[PBEsol] ordered Ga0.5Al0.5As [Cm], -1.6% biaxial strain in the (100) plane (remark: doubtful): me* = 0.11 m₀
[r²SCAN+rVV10] Rb2TeCl3Br3 [R3m] (remark: doubtful): me* = 0.47 m₀
[WC] Al3As2Sb [P3m1], +0.5% biaxial strain in the (0001) plane: me* = 0.19 m₀
[optB88-vdW] ordered In0.75Al0.25N [Cm]: me* = 0.06 m₀
[revPBE+D3(BJ)] Cu2MgO4 [I41/a], at 6 GPa: me* = 2.06 m₀
[GLLB-SC] HfN8Si5 [Pm]: me* = 0.92 m₀
[PBE] cubic potassium hexachlorostannate(IV): me* = 0.52 m₀
[r2SCAN] InGa5N6 [Cm], +3% uniaxial strain along [001], other dimensions held: me* = 0.14 m₀
[PBE+D3(BJ)] ordered ScSbS1.5Te1.5 [Cm]: me* = 2.06 m₀
[non-SCC DFTB+LJ (tight binding)] hexagonal boron nitride, +3% uniaxial strain along [0001]: me* = 0.60 m₀
[MS2] ordered Ga0.5Al0.5P [P3m1]: me* = 0.29 m₀
[PBEsol] barium aluminum tantalate (Ba2AlTaO6) [P4/mmm], +1.8% shear strain between [100] and [001]: me* = 0.40 m₀
[PBE] Rb2PbO3 [Cmcm]: me* = 0.44 m₀
[PBEsol] LiHTa2O6 [R3]: me* = 1.48 m₀
[PBE] CsF6RbZr [P-3m1], -0.75% uniaxial strain along [1-100] (remark: doubtful: the result may have an error that comes from the set-up or the analysis): me* = 4.58 m₀
[LDA] MgPbS2 [P3m1]: me* = 0.42 m₀